Simulation summary

When CCHCHCHC adsorbed on the Ru (0001) facet is calculated with optB88-vdW//rev-vdW-DF2 (remark: the same calculation in rev-vdW-DF2 missed its lab check), the ΔEf [CH4(g)/H2(g) reference] is 3.95 eV.